First-principles data

| compound | system | method | remark | result |
|---|---|---|---|---|
| an isolated pair of neutral F and Ge atoms | lowest electronic state found, relative to the separate atoms | scalar-relativistic MP2 | not checked against measurements | E_int at R = 0.45 Å 783.9 eV; E_int at R = 0.5 Å 572.7 eV; E_int at R = 0.6 Å 325.2 eV; E_int at R = 0.7 Å 195.7 eV; E_int at R = 0.8 Å 117.3 eV; E_int at R = 0.9 Å 66.82 eV |
| neutral Ga atom interacting with a neutral Ge atom in vacuum | lowest-energy state found, with respect to the isolated atoms | scalar-relativistic PBE0 | not checked against measurements | E_int at R = 2 Å -1.072 eV; E_int at R = 2.2 Å -2.077 eV |
| an isolated pair of neutral Ge and Cs atoms | lowest electronic state found, relative to the separate atoms | scalar-relativistic Hartree-Fock | not checked against measurements | E_int at R = 0.3 Å 10338.9 eV; E_int at R = 0.35 Å 7015.7 eV; E_int at R = 0.4 Å 4901.4 eV; E_int at R = 0.45 Å 3447.5 eV; E_int at R = 0.5 Å 2501.8 eV; E_int at R = 0.6 Å 1419.8 eV |
| Sr + Sr system (two neutral atoms in free space) | lowest-energy state found, with respect to the isolated atoms | scalar-relativistic PBE0 | not checked against measurements | E_int at R = 3.5 Å 0.447 eV; E_int at R = 3.75 Å 0.123 eV; E_int at R = 4 Å -0.057 eV |
| neutral Li atom interacting with a neutral Te atom in vacuum | lowest-energy state found, with respect to the isolated atoms | scalar-relativistic MP2 | not checked against measurements | E_int at R = 0.1 Å 10378.1 eV; E_int at R = 0.125 Å 7169.5 eV; E_int at R = 0.15 Å 5239.6 eV; E_int at R = 0.2 Å 3121.7 eV; E_int at R = 0.25 Å 1992.3 eV; E_int at R = 0.3 Å 1321.4 eV |
| neutral Be atom interacting with a neutral Sc atom in vacuum | lowest-energy state found, with respect to the isolated atoms | scalar-relativistic Hartree-Fock | not checked against measurements | E_int at R = 2.2 Å 0.885 eV |
| neutral Be atom interacting with a neutral Cd atom in vacuum | lowest-energy state found, with respect to the isolated atoms | scalar-relativistic MP2 | not checked against measurements | E_int at R = 1.6 Å 4.758 eV; E_int at R = 1.8 Å 2.784 eV; E_int at R = 2 Å 1.555 eV; E_int at R = 2.4 Å 0.205 eV; E_int at R = 2.6 Å 0.059 eV |
| neutral Cr atom interacting with a neutral I atom in vacuum | lowest-energy state found, with respect to the isolated atoms | scalar-relativistic MP2 | not checked against measurements; less sure, as one determinant describes the pair poorly | E_int at R = 0.4 Å 3841.8 eV |
| an isolated pair of neutral K and Tl atoms | lowest electronic state found, relative to the separate atoms | scalar-relativistic Hartree-Fock | not checked against measurements; lacks spin-orbit coupling, which matters here | E_int at R = 2.8 Å 0.588 eV; E_int at R = 3 Å 0.209 eV |
| neutral Na atom interacting with a neutral Ba atom in vacuum | lowest-energy state found, with respect to the isolated atoms | scalar-relativistic MP2 | not checked against measurements; less sure, as one determinant describes the pair poorly | E_int at R = 2 Å 5.405 eV; E_int at R = 2.2 Å 3.488 eV; E_int at R = 2.4 Å 2.418 eV; E_int at R = 2.6 Å 1.673 eV |
| neutral He atom interacting with a neutral Br atom in vacuum | lowest-energy state found, with respect to the isolated atoms | scalar-relativistic Hartree-Fock | not checked against measurements | E_int at R = 0.07 Å 8452.6 eV; E_int at R = 0.1 Å 4952.8 eV; E_int at R = 0.125 Å 3449.1 eV; E_int at R = 0.15 Å 2505.5 eV; E_int at R = 0.2 Å 1432.5 eV; E_int at R = 0.25 Å 890.9 eV |
| neutral C atom interacting with a neutral Ta atom in vacuum | lowest-energy state found, with respect to the isolated atoms | scalar-relativistic PBE0 | not checked against measurements | E_int at R = 0.2 Å 6992.7 eV; E_int at R = 0.25 Å 4250.5 eV; E_int at R = 0.3 Å 2767.6 eV; E_int at R = 0.35 Å 1868.4 eV; E_int at R = 0.4 Å 1292.1 eV; E_int at R = 0.45 Å 916.1 eV |
| an isolated pair of neutral Kr and Bi atoms | lowest electronic state found, relative to the separate atoms | scalar-relativistic r²SCAN | not checked against measurements; lacks spin-orbit coupling, which matters here | E_int at R = 3 Å 0.533 eV; E_int at R = 3.25 Å 0.238 eV; E_int at R = 3.5 Å 0.097 eV; E_int at R = 3.75 Å 0.032 eV |
| an isolated pair of neutral Al and Bi atoms | lowest electronic state found, relative to the separate atoms | scalar-relativistic LDA | not checked against measurements | E_int at R = 0.6 Å 909.4 eV; E_int at R = 0.7 Å 550.5 eV; E_int at R = 0.8 Å 340.6 eV; E_int at R = 0.9 Å 211.7 eV |
| neutral N atom interacting with a neutral Zn atom in vacuum | lowest-energy state found, with respect to the isolated atoms | scalar-relativistic MP2 | not checked against measurements | E_int at R = 0.4 Å 842.8 eV; E_int at R = 0.45 Å 589.2 eV; E_int at R = 0.5 Å 418.7 eV; E_int at R = 0.6 Å 224.2 eV; E_int at R = 0.7 Å 128.6 eV; E_int at R = 0.8 Å 77.49 eV |
| an isolated pair of neutral Mn and W atoms | lowest electronic state found, relative to the separate atoms | scalar-relativistic r²SCAN | not checked against measurements; lacks spin-orbit coupling, which matters here | E_int at R = 1.6 Å 1.871 eV; E_int at R = 1.8 Å -0.597 eV; E_int at R = 2 Å -1.348 eV |
| neutral Si atom interacting with a neutral Re atom in vacuum | lowest-energy state found, with respect to the isolated atoms | scalar-relativistic CCSD(T) | not checked against measurements; lacks spin-orbit coupling, which matters here | E_int at R = 0.9 Å 188.0 eV; E_int at R = 1 Å 118.2 eV; E_int at R = 1.1 Å 74.92 eV; E_int at R = 1.3 Å 30.77 eV; E_int at R = 1.5 Å 11.05 eV; E_int at R = 1.6 Å 5.675 eV |
| neutral S atom interacting with a neutral Lu atom in vacuum | lowest-energy state found, with respect to the isolated atoms | scalar-relativistic CCSD(T) | not checked against measurements | E_int at R = 1 Å 122.2 eV; E_int at R = 1.3 Å 32.09 eV; E_int at R = 1.4 Å 20.29 eV; E_int at R = 1.5 Å 12.09 eV; E_int at R = 1.6 Å 6.086 eV; E_int at R = 1.8 Å -1.030 eV |
| an isolated pair of neutral H and In atoms | lowest electronic state found, relative to the separate atoms | scalar-relativistic ωB97M-V | not checked against measurements | E_int at R = 0.25 Å 647.3 eV; E_int at R = 0.3 Å 440.1 eV; E_int at R = 0.35 Å 305.5 eV; E_int at R = 0.4 Å 215.7 eV; E_int at R = 0.45 Å 155.1 eV; E_int at R = 0.5 Å 113.7 eV |
| an isolated pair of neutral Si and Sr atoms | lowest electronic state found, relative to the separate atoms | scalar-relativistic CCSD(T) | not checked against measurements | E_int at R = 0.6 Å 614.3 eV; E_int at R = 0.7 Å 374.0 eV; E_int at R = 0.8 Å 245.0 eV; E_int at R = 0.9 Å 167.8 eV; E_int at R = 1 Å 115.9 eV; E_int at R = 1.1 Å 78.47 eV |
| neutral Ag atom interacting with a neutral Re atom in vacuum | lowest-energy state found, with respect to the isolated atoms | scalar-relativistic r²SCAN | not checked against measurements; lacks spin-orbit coupling, which matters here | E_int at R = 1.1 Å 159.0 eV; E_int at R = 1.2 Å 101.0 eV; E_int at R = 1.3 Å 64.99 eV; E_int at R = 1.4 Å 42.27 eV; E_int at R = 1.5 Å 27.24 eV; E_int at R = 1.6 Å 17.53 eV |
| neutral V atom interacting with a neutral Br atom in vacuum | lowest-energy state found, with respect to the isolated atoms | scalar-relativistic LDA | not checked against measurements | E_int at R = 2 Å -3.727 eV |
| an isolated pair of neutral Al and Au atoms | lowest electronic state found, relative to the separate atoms | scalar-relativistic LDA | not checked against measurements | E_int at R = 1.2 Å 46.85 eV; E_int at R = 1.3 Å 28.60 eV; E_int at R = 1.4 Å 16.87 eV; E_int at R = 1.5 Å 9.232 eV; E_int at R = 1.6 Å 4.204 eV; E_int at R = 1.8 Å -1.269 eV |
| neutral P atom interacting with a neutral Fe atom in vacuum | lowest-energy state found, with respect to the isolated atoms | scalar-relativistic CCSD(T) | not checked against measurements | E_int at R = 0.2 Å 7479.2 eV; E_int at R = 0.25 Å 4767.1 eV; E_int at R = 0.3 Å 3115.5 eV; E_int at R = 0.35 Å 2111.7 eV; E_int at R = 0.4 Å 1481.3 eV; E_int at R = 0.45 Å 1065.5 eV |
| neutral Cd atom interacting with a neutral Xe atom in vacuum | lowest-energy state found, with respect to the isolated atoms | scalar-relativistic r²SCAN | not checked against measurements | E_int at R = 2.4 Å 2.284 eV; E_int at R = 2.6 Å 1.288 eV; E_int at R = 2.8 Å 0.725 eV; E_int at R = 3 Å 0.402 eV; E_int at R = 3.25 Å 0.184 eV; E_int at R = 3.5 Å 0.076 eV |
| an isolated pair of neutral Li and Pt atoms | lowest electronic state found, relative to the separate atoms | scalar-relativistic Hartree-Fock | not checked against measurements | E_int at R = 0.4 Å 730.8 eV; E_int at R = 0.45 Å 522.9 eV; E_int at R = 0.5 Å 381.3 eV; E_int at R = 0.6 Å 213.6 eV |
| neutral Na atom interacting with a neutral Ar atom in vacuum | lowest-energy state found, with respect to the isolated atoms | scalar-relativistic MP2 | not checked against measurements | E_int at R = 0.9 Å 80.47 eV; E_int at R = 1 Å 57.58 eV; E_int at R = 1.1 Å 42.11 eV; E_int at R = 1.2 Å 30.51 eV; E_int at R = 1.3 Å 21.62 eV; E_int at R = 1.4 Å 15.03 eV |
| neutral Te atom interacting with a neutral Ta atom in vacuum | lowest-energy state found, with respect to the isolated atoms | scalar-relativistic Hartree-Fock | not checked against measurements | E_int at R = 0.4 Å 8285.5 eV; E_int at R = 0.45 Å 5714.6 eV; E_int at R = 0.5 Å 4070.7 eV; E_int at R = 0.6 Å 2221.3 eV; E_int at R = 0.7 Å 1273.7 eV; E_int at R = 0.8 Å 754.1 eV |
| neutral Al atom interacting with a neutral Cu atom in vacuum | lowest-energy state found, with respect to the isolated atoms | scalar-relativistic MP2 | not checked against measurements | E_int at R = 1.8 Å -0.807 eV; E_int at R = 2 Å -2.000 eV |
| neutral Mn atom interacting with a neutral Kr atom in vacuum | lowest-energy state found, with respect to the isolated atoms | scalar-relativistic r²SCAN | not checked against measurements | E_int at R = 3.25 Å 0.128 eV; E_int at R = 3.5 Å 0.067 eV; E_int at R = 3.75 Å 0.030 eV |
| an isolated pair of neutral B atoms | lowest electronic state found, relative to the separate atoms | scalar-relativistic CCSD(T) | not checked against measurements | E_int at R = 1.2 Å 0.296 eV; E_int at R = 1.3 Å -1.415 eV |
| neutral Ne atom interacting with a neutral Cs atom in vacuum | lowest-energy state found, with respect to the isolated atoms | scalar-relativistic PBE0 | not checked against measurements | E_int at R = 0.2 Å 9721.5 eV; E_int at R = 0.25 Å 5991.2 eV; E_int at R = 0.3 Å 3979.9 eV; E_int at R = 0.4 Å 1974.1 eV; E_int at R = 0.45 Å 1428.1 eV; E_int at R = 0.5 Å 1057.2 eV |